Calculated properties

B1 titanium carbide / PW91+SOC / electronic density of states near the Fermi level (within about 0.2 eV): 0.143 states/eV per atom